First-principles data

1. AgAlSiTe4 (I-4), wavelength: 2090: at 2090 nm, r2SCAN carried to HSE06's gap by Miller's rule maximum phase-matched d_eff at 2090 nm 0.00 pm/V, nonlinear optical figure of merit d²/n³ for phase matching at 2090 nm 0.00 pm²/V², powder SHG coefficient at 2090 nm 53.72 pm/V, max. d_SHG (all polarizations parallel, λ = 2090 nm) 73.40 pm/V